{"compound": "YScIrZn", "space_group": "F-43m", "system": "(110) surface, 4.7 Å film", "method": "PET-OMAD-S (machine-learned potential)", "surface energy [J/m2]": 1.03}
{"compound": "ytterbium aluminum silicide (YbAl2Si2)", "space_group": "P-3m1, trigonal", "system": "(11-20) slab, d_slab = 4.1 Å", "method": "PET-OMat-S (machine-learned potential)", "surface energy [J/m2]": 1.00}
{"compound": "Li-Sm-Bi compound Li3SmBi2", "space_group": "P-3m1, trigonal", "system": "(11-20) slab, d_slab = 9.4 Å", "method": "SevenNet-0 (machine-learned potential)", "surface energy [J/m2]": 0.57}
{"compound": "Ru-Co-Ni-Al compound Ru2CoNi2Al3", "space_group": "R3m, rhombohedral", "system": "(11-20) slab, d_slab = 4.1 Å", "method": "r2SCAN+rVV10", "remark": "doubtful: it includes the strain energy of another functional's geometry", "surface energy [J/m2]": 2.43}
{"compound": "Ti-Ru-Pd compound Ti4RuPd", "space_group": "P4/mmm, tetragonal", "system": "(101) slab, d_slab = 8.7 Å", "method": "MACE-MPA-0 (machine-learned potential)", "surface energy [J/m2]": 2.20}
{"compound": "ruthenium", "space_group": "R-3m, rhombohedral", "system": "(11-20) slab, d_slab = 4.0 Å", "method": "HSE06", "remark": "doubtful: it includes the strain energy of another functional's geometry", "surface energy [J/m2]": 3.36}
{"compound": "RhCu4Al5", "space_group": "P4/m", "system": "(101) surface, 10.9 Å film", "method": "r2SCAN+rVV10", "surface energy [J/m2]": 1.87}
{"compound": "ReB2-type ruthenium diboride", "space_group": "P63/mmc, hexagonal", "system": "(10-10) slab, d_slab = 7.5 Å", "method": "r²SCAN", "surface energy [J/m2]": 2.34}
{"compound": "Fe-Pt compound FePt5", "space_group": "P-62m, hexagonal", "system": "(10-10) slab, d_slab = 4.1 Å", "method": "LDA", "remark": "doubtful: it includes the strain energy of another functional's geometry", "surface energy [J/m2]": 2.78}
{"compound": "Ra2SrPo3", "space_group": "P-3m1", "system": "(10-10) surface, 8.7 Å film", "method": "TM", "remark": "doubtful: it includes the strain energy of another functional's geometry", "surface energy [J/m2]": 0.62}
{"compound": "Ti-V compound Ti3V", "space_group": "Cmcm, orthorhombic", "system": "(110) slab, d_slab = 10.8 Å", "method": "HSE06", "remark": "doubtful: it includes the strain energy of another functional's geometry", "surface energy [J/m2]": 2.22}
{"compound": "CuAsO4", "space_group": "I41md, tetragonal", "system": "(110) slab, d_slab = 6.7 Å", "method": "SevenNet-l3i5+D3(BJ) (machine-learned potential)", "surface energy [J/m2]": 0.69}